DFT results

Crystal, Case, Theory, Remark, "Passivation energy gain relative to 2 free F atoms (positive = bound), for charge -1 both with and without the added atoms [eV]", "Binding energy vs. 2 free F atoms (bound if > 0), Fermi energy at the valence-band maximum of GaAs [eV]", "Energy to remove 2 F atoms to the free-atom limit, Fermi level at the GaAs midgap [eV]", "Binding energy of 2 F atoms with respect to free atoms, positive for bound, Fermi level at the GaAs conduction-band edge [eV]"
regular As-As bond with added 2 F near the interface of Al2O3 on As-terminated GaAs(001), "1.0 Å below the upper Al2O3/As-terminated GaAs(001) interface (interface 1), in the GaAs", HISS, one site in one model; the passivant doesn't stay bonded at the defect; the defect moves or rebonds away from this site; not checked against measurements, 9.76, 9.80, 11.42, 13.03